First-principles data

Compound  Symmetry  System  Method  Remark  Result
monoclinic HfO2  No. 14  H_i–Si_Hf center, most favourable atomic arrangement for each defect charge  HSE  not checked against measurements  lowest principal elastic dipole moment at charge -1 and EF = Ev (positive sign: defect expands the lattice) 6.1 eV; middle of the three eigenvalues of the elastic dipole P, charge state q = -1, Fermi level pinned at the VBM, P > 0 for expansion 9.9 eV; largest principal value of the elastic dipole tensor in charge state -1 with the Fermi level at the VBM (positive for lattice expansion) 14.6 eV
O vacancy with added 2 H near the interface of amorphous SiO2 on amorphous InGaZnO4 (model 2)  -  0.5 Å from interface 2 on the amorphous SiO2 side  r²SCAN  one site in one model; includes a wider rearrangement of the stack; the passivant doesn't stay bonded at the defect; binding against interstitial H probably comes from the glass's unlike sites, not an attraction; not checked against measurements  interstitial-H binding energy (positive if bound) relative to 2 separate H_i 5.0 Å into amorphous SiO2, Fermi energy at the a-InGaZnO4 gap center 0.80 eV
3-layer stack of BN in Ab Ba Ab stacking  -  stacking listed bottom to top, anions in uppercase  optB86b-vdW  not checked against measurements  vertical distance between the adjacent surface atomic planes of layers 1 and 2, counted from the bottom 3.272 angstrom; vertical distance between the adjacent surface atomic planes of layers 2 and 3, counted from the bottom 3.272 angstrom
first intermediate in the cleavage of the Si–Ge bond of the SiGe cluster model SiH(OH)2-GeH3 by OH⁻ in water  -  3 further explicit waters, etchant at 1 mol/L, associative path; at this point: adduct  ωB97M-V/SMD//B3LYP-D4  -  Wiberg bond index of the Si–Ge bond to the leaving group 0.83; charge of the central Si in Knizia's intrinsic atomic orbital scheme 1.32 e; partial charge on the leaving germanium from intrinsic atomic orbital analysis 0.06 e
orthorhombic HfSi2  No. 63  0.2 atomic percent excess silicon  PBEsol + transition-state theory with r2SCAN vibrations  the same calculation in r2SCAN missed its lab check on diffusion in compounds; a lower path may exist  Arrhenius activation energy of the a-axis mass-transport diffusion coefficient of complete formula units (not a tracer coefficient) at 300 °C 3.83 eV; log10 of the mass-transport (not tracer) diffusion coefficient of whole formula units in cm²/s at 100 °C along the a axis -52.9; log10 of the mass-transport (not tracer) diffusion coefficient of whole formula units in cm²/s at 300 °C along the a axis -34.9; log10 of the mass-transport (not tracer) diffusion coefficient of whole formula units in cm²/s at 400 °C along the a axis -29.9
Ge–Ge bond scission by aqueous OH⁻ in Ge(SiH3)2(OH)-GeH3 (SiGe cluster model)  -  microsolvated by 3 extra waters, 1 mol/L etchant, associative route  B3LYP-D4/C-PCM  this method missed its lab check; ωB97M-V's barriers for Ge and SiGe are far above those from measured etch rates  ΔG at 25 °C from the lower to the upper of the two points defining the ωB97M-V barrier 106.4 kJ/mol
O-site vacancy defect within a 180° ferroelectric domain wall lying in the (10-10) plane of wurtzite ZnO  -  IDB* (zigzag) domain wall, total defect charge q = +2, one per 201 Å² of wall area  HSE06 on r2SCAN+rVV10 geometries  not checked against measurements; uncorrected for its images' field, which can attract the wall  defect–wall interaction energy, with attraction counted as positive 0.251 eV; absolute energy difference between the two domains 0.002 eV
InGaZnO4 (amorphous, quench rate = 270 K/ps)  -  O atom (bonded to 1 In, 2 Ga and 1 Zn; 3.84 Å from the defect) at an O vacancy holding two H (charge +2; as one H on metal and a hydroxyl; the missing O was bonded to 3 Zn; nearest metals Zn at 1.8 Å, Zn at 2.2 Å, Zn at 2.5 Å, Zn at 3.2 Å and In at 3.7 Å)  LAK on r2SCAN geometries  such values missed their lab check; a learned potential made the glass  C_Q(¹⁷O) 3.28 MHz
reaction MnI(CO)3(g) + e⁻ → Mn(CO)3⁻(g) + I(g)  -  -  B2GP-PLYP-D3(BJ)//ωB97X-D3(BJ)  not checked against measurements; the double hybrid and the other functionals disagree; a ground state's spin is unsure  0 K thermochemical limit for the reaction 3.10 eV
CH3CHCHC/Rh(111)  -  -  rev-vdW-DF2  this method missed its lab check  formation energy relative to CH4(g) and H2(g) 3.03 eV
SiI2N(C(CH3)(NCH3))(CH3)* on CoSi(100) (Co/Si termination)  -  -  rev-vdW-DF2  -  q_ads (Bader) -0.27 e; Δφ on adsorption at 1.17 nm² per adsorbate -1.12 eV; wavenumber of the stiffest harmonic adsorbate mode 3054 cm^-1
pyrrole adsorbed on amorphous SiO2 with 4.1 Si-CH3 per nm²  -  coverage 0.69 per nm², intact  r2SCAN+rVV10  one small patch, and a learned potential made the glass  adsorbate net charge from Bader analysis 0.03 e; adsorption-induced vacuum level shift 0.18 eV
dissociation of adsorbed SiI2OC(CH3)(CHC(CH3)(O)) into adsorbed SiIOC(CH3)(CHC(CH3)(O)) and an adsorbed I atom on the Si-terminated (111) surface of CoSi2  -  -  rev-vdW-DF2  -  breaking Si-I bond distance at the TS 2.83 angstrom; abs(ν_imag) at the TS, rigid slab 17 cm^-1; net Bader charge on the adsorbate in the activated complex -1.37 e; ZPE correction to Ea,fwd 0.00 eV
alpha-Al2O3  R-3c  Li on Al's site, charge -2  r²SCAN  such values missed their lab check, which had only other elements  initial-state Al 2p core-level binding-energy shift relative to the perfect crystal (single atom 2.7 Å from the defect center, lower value of the 2 inequivalent sites at that distance) -1.23 eV; initial-state Al 2p core-level binding energy shift relative to the pristine crystal, averaged over 3 atoms at 2.7 Å from the defect center (higher value of 2 inequivalent site types at that distance) -1.01 eV; initial-state chemical shift of the Al 2p binding energy with respect to the defect-free host, averaged over 3 atoms located 3.1 Å from the center of the defect -0.87 eV
gas-phase dissociative ionization e⁻ + Ge(iPr)Cl3 → GeCl3 + iPr⁺ + 2 e⁻  -  -  B2GP-PLYP-D3(BJ)//ωB97X-D3(BJ)  not checked against measurements  0 K thermochemical limit for the reaction 10.53 eV
gaseous SiEtF  -  name: ethylfluorosilicon  ωB97M-V//ωB97X-D3(BJ)  -  Si 3p character of the vertically ionized orbital 37 %; C 2p character of the vertically ionized orbital 23 %; Si 3s character of the vertically ionized orbital 23 %; F 2p character of the vertically ionized orbital 6 %; H 1s character of the vertically ionized orbital 6 %; hole-orbital weight outside the occupied free-atom shells (vertical ionization) 4 %